Calculated properties

At the PBEsol level, cubic NbIrSi (F-43m) shows a birefringence (ne − no) of 0.000.